At the rMS-RPBEl level, Cd3ZnSe4 (space group I-42m) shows a formation energy per atom of -0.57 eV atom⁻¹.
At the BEEF-vdW level, ZrRuNiIn (space group F-43m, no. 216) (remark: doubtful: it includes the strain energy of another functional's geometry) shows a formation energy per atom of -0.34 eV atom⁻¹.
At the r²SCAN+D4+SOC level, CuBi (space group Pmma, no. 51) shows a formation energy per atom of 0.11 eV atom⁻¹.
At the r2SCAN meta-GGA level, TiNbRh6In4 (space group I4/mmm) shows a formation energy per atom of -0.56 eV atom⁻¹.
At the PET-OMAD-S (machine-learned potential) level, RuCuAl4 (space group P4/mmm) shows a formation energy per atom of -0.21 eV atom⁻¹.
At the SevenNet-0 (machine-learned potential) level, CrPS4 (space group C2/m, no. 12) (remark: doubtful: it includes the strain energy of another functional's geometry) shows a formation energy per atom of -0.43 eV atom⁻¹.
According to GGA-PBEsol, Mg4CdBeS3Te3 (space group Cm) has a formation energy per atom of -0.89 eV atom⁻¹.
According to r²SCAN+rVV10, ordered Ta0.25Nb0.75Sn2 (space group P422, no. 89) has a formation energy per atom of -0.10 eV atom⁻¹.
According to vdW-DF-cx, ReO3 (space group P6/mmm, no. 191) (remark: doubtful: it includes the strain energy of another functional's geometry) has a formation energy per atom of -1.46 eV atom⁻¹. As measured, ReO3 (cubic, Pm-3m) has a formation enthalpy of -610.9 kJ/mol, or -1.583 eV/atom (298 K).
At the DFT-LDA level, In4Sn2GaBi (space group P-4m2) (remark: doubtful: it includes the strain energy of another functional's geometry) shows a formation energy per atom of 0.05 eV atom⁻¹.
According to SOGGA, La3Rh9B2Ge (space group P-3m1) has a formation energy per atom of -0.61 eV atom⁻¹.
At the r2SCAN meta-GGA level, Ba5Se3STe (space group Imm2, no. 44) shows a formation energy per atom of -2.32 eV atom⁻¹.
According to r2SCAN meta-GGA, Zn4Si3GeO12 (space group R3) has a formation energy per atom of -2.11 eV atom⁻¹.
At the optPBE-vdW level, YLu3Si4 (space group Cm) shows a formation energy per atom of -0.76 eV atom⁻¹.
At the HSE06 hybrid DFT level, Pd6Ge2S (space group P-62m) (remark: doubtful: it includes the strain energy of another functional's geometry) shows a formation energy per atom of -0.54 eV atom⁻¹.
At the MS-B86bl level, SrAu2AgZn2 (space group P-3m1) (remark: doubtful: it includes the strain energy of another functional's geometry) shows a formation energy per atom of -0.43 eV atom⁻¹.
According to DFT-LDA, c-In2O3 (remark: doubtful: it includes the strain energy of another functional's geometry) has a formation energy per atom of -1.95 eV atom⁻¹. Experimentally, it has a formation enthalpy of -930.9 kJ/mol (298 K).
According to HSE06 hybrid DFT, Hf2ZrNbN4 (space group I-4m2) (remark: doubtful: it includes the strain energy of another functional's geometry) has a formation energy per atom of -1.61 eV atom⁻¹.
According to DFT-LDA, InAsP2Se6 (space group P21, no. 4) (remark: doubtful: it includes the strain energy of another functional's geometry) has a formation energy per atom of -0.04 eV atom⁻¹.
According to r2SCAN meta-GGA, Nb6SnGeC2 (space group Amm2, no. 38) has a formation energy per atom of -0.55 eV atom⁻¹.
According to DFT-LDA, Ti3Pt5Ag4 (space group Cm) (remark: doubtful: it includes the strain energy of another functional's geometry) has a formation energy per atom of -0.35 eV atom⁻¹.
At the GGA-PBEsol level, RuSbS (space group P21, no. 4) shows a formation energy per atom of -0.48 eV atom⁻¹.
According to BEEF-vdW, UNI (space group P4/nmm) has a formation energy per atom of -1.48 eV atom⁻¹.
At the r2SCAN meta-GGA level, Ti8Ru5Ir (space group P1, no. 1) shows a formation energy per atom of -0.75 eV atom⁻¹.
At the LAK level, Zr2NbTi3Ge2Si (space group Amm2, no. 38) (remark: doubtful: it includes the strain energy of another functional's geometry) shows a formation energy per atom of -0.75 eV atom⁻¹.
According to rSCAN, Cd3Y3PtCu2 (space group P-62m) (remark: doubtful: it includes the strain energy of another functional's geometry) has a formation energy per atom of -0.50 eV atom⁻¹.
At the GGA-PBEsol level, Cr4AgZnTe8 (space group F-43m, no. 216) shows a formation energy per atom of -0.16 eV atom⁻¹.
At the HSE06 hybrid DFT level, ordered Ga0.5In0.5As (space group Pmc21, no. 26) shows a formation energy per atom of -0.40 eV atom⁻¹.
At the HSE06 hybrid DFT level, Zn6S2Te3Se (space group P1) shows a formation energy per atom of -0.73 eV atom⁻¹.
At the PET-MAD-S 1.6 (machine-learned potential) level, Hf2TiRh3 (space group P4/mmm, no. 123) shows a formation energy per atom of -0.84 eV atom⁻¹.
According to GGA-PBEsol, Hf4VN4 (space group I4/m, no. 87) has a formation energy per atom of -1.60 eV atom⁻¹.
At the r2SCAN meta-GGA level, Ru2CoCuAl2 (space group P4/mmm, no. 123) (remark: doubtful: it includes the strain energy of another functional's geometry) shows a formation energy per atom of -0.24 eV atom⁻¹.